Simulation summary

* CaF$_{4}$Lu$_{2}$O$_{2}$ (P-3m1, trigonal): HSE06 E$_{form}$ -3.99 eV per atom
* LiAc2TaO6 (P21/c): HSE06 calculated energy band gap 5.74 eV
* AlCo$_{4}$MnZr$_{2}$ (I4$_{1}$/amd, tetragonal): GGA-PBE average volume per atom 14.0 A^3/atom
* Ta2WMo3P2 (Fmm2): GGA-PBEsol magnetic moment 0.00 μB/atom